Calculated properties

When elpasolite Cs2NaSbCl6 is calculated with r2SCAN, calibrated, the ¹²¹Sb isomer shift is -10.95 mm/s.

We ran r2SCAN, calibrated on AlSb(BO3)2 (space group R-3) and found that its ¹²¹Sb isomer shift is -12.50 mm/s.